Crystal	Space group	Method	Remark	Total magnetic moment per atom [μB per atom]
InNi2Tb2	No. 65	r2SCAN	4f moments left out	0.00
(NH4)2NaInF6	Fm-3m	r2SCAN	-	0.00
Cs2Ba2(CO3)3	I213	r2SCAN	-	0.00
CuGaSnS4	P4122	r2SCAN+rVV10	-	0.00
MnSbS3	C2/m	r2SCAN+rVV10	-	0.00
GaRhEr	No. 62	r2SCAN	4f moments left out	0.00
HgCu2SiSe3S	No. 31	r2SCAN	-	0.00
Ni4B3	C2/c	r2SCAN	-	0.00